Computed values

orthorhombic antipolar HfO2 (space group No. 61, Pbca) containing magnesium on 3.12% and molybdenum on 3.12% of its cation sites, stress-free, one quasi-random Hf30MgMoO64 cell; HSE06 on r2SCAN+rVV10 geometries (remark: not checked against measurements); offset of the highest occupied level from that of the polar Pca2_1 phase, aligned at the anions: -0.15 eV; ΔE_C relative to the polar Pca21 phase (aligned at the anions): -0.01 eV
Pbca-phase ZrO2:Mg (Mg on 3.12% of cation sites) with compensating vacancies on 1.56% and further uncompensated vacancies on 1.56% of O sites, stress-free, one quasi-random Zr31MgO62 cell; HSE06 on r2SCAN+rVV10 geometries (remark: not checked against measurements); offset of the highest occupied level from that of the polar Pca2_1 phase, aligned at the anions: -0.08 eV; ΔE_C relative to the polar Pca21 phase (aligned at the anions): -0.12 eV